Crystal & Case & Theory & Remark & Result \\
\hline
H-terminated Si(001)-(2×1) apart from the reaction site, with one subsurface Ge atom directly below the reaction site & reaction SiHCl3(g) → SiHCl2* + Cl* (dissociative adsorption) at the two atoms of one dimer (bare Si and bare Si), 2.36 nm² surface cell & transition-state theory on HSE06-D3(BJ)//r2SCAN+rVV10 & r2SCAN+rVV10 missed its lab check on barriers & log10 of the reaction rate per free site in s⁻¹ from the gas at 1 Torr and 400 °C 3.3; log10 of the reaction rate per free site in s⁻¹ from the gas at 1 Torr and 600 °C 2.9; log10 of the reaction rate per free site in s⁻¹ from the gas at 1 Torr and 800 °C 2.6; log10 of the reaction rate per free site in s⁻¹ from the gas at 1 Torr and 1000 °C 2.5; log10 of the rate coefficient in s⁻¹ for crossing the barrier out of the adsorbed state at 400 °C 10.9; log10 of the rate coefficient in s⁻¹ for crossing the barrier out of the adsorbed state at 600 °C 11.1 \\
clean Si(100) surface in the p(2×2) buckled-dimer reconstruction & etch step CH3F(g) → CH3 (on 1 Si) + F (on 1 Si) (CH3F breaking its C-F bond), 1.18 nm² surface cell & transition-state theory on r2SCAN+rVV10 & not checked against measurements & log10 of the reaction rate per free site (s⁻¹) from the gas at 1 Torr and 600 °C 4.0; log10 of the unimolecular rate constant in s⁻¹ at 25 °C, adsorbed state to transition state 10.8; log10 of the unimolecular rate constant in s⁻¹ at 250 °C, adsorbed state to transition state 11.5; log10 of the unimolecular rate constant in s⁻¹ at 600 °C, adsorbed state to transition state 11.9 \\
β-Si3N4(0001) with 6.0 NH2 and 6.0 NH per nm² & etch step (*N)2(*NH)GeF + HF(g) → (*N)2GeF2···*NH2 (HF adding across the Ge-N back bond (to *NH); Ge in place of the reacting Si atom), 1.50 nm² cell & transition-state theory on HSE06-D3(BJ)//r2SCAN+rVV10 & r2SCAN+rVV10 missed its lab check on barriers; a higher saddle may lie on the way & log10 of the reaction rate per free site in s⁻¹ from the gas phase at 1 Torr and 250 °C -2.3; log10 of the reaction rate per free site in s⁻¹ from the gas phase at 1 Torr and 600 °C -0.5; common logarithm of the rate coefficient in s⁻¹ for crossing the barrier from the adsorbed state at 25 °C -7.1; common logarithm of the rate coefficient in s⁻¹ for crossing the barrier from the adsorbed state at 250 °C 1.3; common logarithm of the rate coefficient in s⁻¹ for crossing the barrier from the adsorbed state at 600 °C 5.7 \\
α-cristobalite SiO₂(101) surface with 4.9 single silanols/nm² & etch step (*O)2SiF2 + CF4(g) → (*O)SiF3 + *OCF3 (CF4 breaking the Si-O back bond; once the site has reacted with 1 HF), 1.63 nm² surface cell & transition-state theory on HSE06-D3(BJ)//r2SCAN+rVV10 with a ωB97M-V cluster correction & r2SCAN+rVV10 missed its lab check on barriers & log10 of the reaction rate per free site in s⁻¹ from the gas phase at 1 Torr and 25 °C -52.5; log10 of the reaction rate per free site in s⁻¹ from the gas phase at 1 Torr and 250 °C -29.4; log10 of the reaction rate per free site in s⁻¹ from the gas phase at 1 Torr and 600 °C -16.9; common logarithm of the rate coefficient in s⁻¹ for crossing the barrier from the adsorbed state at 25 °C -44.9; common logarithm of the rate coefficient in s⁻¹ for crossing the barrier from the adsorbed state at 250 °C -21.0 \\
GaAs(100)-(2×2), ending in As dimers with one H each & etch step *AsH + HBr(g) → Br (on 2 Ga) + *AsH-H (HBr splitting its H-Br bond), 1.28 nm² surface cell & transition-state theory on RPBE//r2SCAN+rVV10 & not checked against measurements & log10 of the reaction rate per free site (s⁻¹) from the gas at 1 Torr and 25 °C -10.5; log10 of the reaction rate per free site (s⁻¹) from the gas at 1 Torr and 250 °C -4.7; log10 of the reaction rate per free site (s⁻¹) from the gas at 1 Torr and 600 °C -1.5 \\
fluorine-terminated 4H-SiC(0001) with one Si-F bond per top-layer Si atom & etch step (*C)3SiF + HF(g) → (*C)2SiF2 + *CH (HF breaking the Si-C back bond), 0.98 nm² surface cell & transition-state theory on rev-vdW-DF2//r2SCAN+rVV10 & r2SCAN+rVV10 missed its lab check on barriers; on the hexagonally stacked one of this polytype's two terraces & log10 of the reaction rate per free site in s⁻¹ from the gas phase at 1 Torr and 25 °C -39.8; log10 of the reaction rate per free site in s⁻¹ from the gas phase at 1 Torr and 250 °C -21.8; log10 of the reaction rate per free site in s⁻¹ from the gas phase at 1 Torr and 600 °C -12.1 \\
clean Si(001)-2×1 with a single Sb atom immediately beneath the site & reaction Si2H6(g) → Si2H5* + H* (dissociative adsorption) at the two atoms of one dimer (bare Si and bare Si), 2.36 nm² surface cell & transition-state theory on rev-vdW-DF2//r2SCAN+rVV10 & r2SCAN+rVV10 missed its lab check on barriers; its electronic state is in doubt & log10 of the reaction rate per free site in s⁻¹ from the gas at 1 Torr and 400 °C 2.3; log10 of the reaction rate per free site in s⁻¹ from the gas at 1 Torr and 600 °C 2.1; log10 of the reaction rate per free site in s⁻¹ from the gas at 1 Torr and 800 °C 2.1; log10 of the reaction rate per free site in s⁻¹ from the gas at 1 Torr and 1000 °C 2.1; log10 of the rate coefficient in s⁻¹ for crossing the barrier out of the adsorbed state at 400 °C 9.2; log10 of the rate coefficient in s⁻¹ for crossing the barrier out of the adsorbed state at 600 °C 9.8 \\
α-AlF₃(011̄2) + 1 AlF₃ & ligand transfer F* + SiCl3(CH3) → Cl* + SiFCl2(CH3), which hands Cl to the added Al atom (originally bonded to 5 F), 1.92 nm² surface cell & transition-state theory on RPBE//r2SCAN+rVV10 & r2SCAN+rVV10 missed its lab check on barriers; a lower path may exist; the barrier may be largely the molecule's release from another site & log10 of the reaction rate per free site (s⁻¹) from the gas at 1 Torr and 150 °C -17.3; log10 of the reaction rate per free site (s⁻¹) from the gas at 1 Torr and 250 °C -13.9; log10 of the reaction rate per free site (s⁻¹) from the gas at 1 Torr and 350 °C -11.6 \\
hydroxylated monoclinic-phase ZrO₂ (1̄11), bridging OH site density 4.5 per nm² & reaction O-Zr(C5H5)(NMe2)2* + O3 → O-Zr(NMe2)2(C5H5O3)* (oxidant's insertion; following O-H* + ZrCp(NMe2)3 → O-Zr(C5H5)(NMe2)2* + HNMe2; the grafted Zr is bonded to two O of the surface), 1.33 nm² surface cell & transition-state theory on r2SCAN+rVV10 & not checked against measurements; a higher saddle may lie on the way; one determinant describes ozone poorly & log10 of the reaction rate per free site in s⁻¹ from the gas at 1 Torr and 400 °C 1.5 \\
clean Co(0001) & etch step HF(g) → F (on 3 Co) + H (on 3 Co) (HF breaking its H-F bond), 0.84 nm² surface cell & transition-state theory on r2SCAN+rVV10 & not checked against measurements & log10 of the reaction rate per free site (s⁻¹) from the gas at 1 Torr and 25 °C 0.9; log10 of the reaction rate per free site (s⁻¹) from the gas at 1 Torr and 250 °C 2.1; log10 of the reaction rate per free site (s⁻¹) from the gas at 1 Torr and 600 °C 2.8; log10 of the unimolecular rate constant in s⁻¹ at 25 °C, adsorbed state to transition state 5.8; log10 of the unimolecular rate constant in s⁻¹ at 250 °C, adsorbed state to transition state 8.4 \\
H/Ge(001)-(2×1) & reaction GeH4(g) + H* → GeH3* + H2(g) (exchange with a surface group; the molecule's Ge atom gives one of its own H atoms to the leaving group, and takes the surface's) at a surface Ge atom, 2.56 nm² surface cell & transition-state theory on r2SCAN+rVV10 & not checked against measurements; a lower path may exist & log10 of the reaction rate per free site in s⁻¹ from the gas at 1 Torr and 300 °C -11.6; log10 of the reaction rate per free site in s⁻¹ from the gas at 1 Torr and 400 °C -9.2; log10 of the reaction rate per free site in s⁻¹ from the gas at 1 Torr and 500 °C -7.3; log10 of the rate coefficient in s⁻¹ for crossing the barrier out of the adsorbed state at 300 °C -3.9; log10 of the rate coefficient in s⁻¹ for crossing the barrier out of the adsorbed state at 400 °C -1.3 \\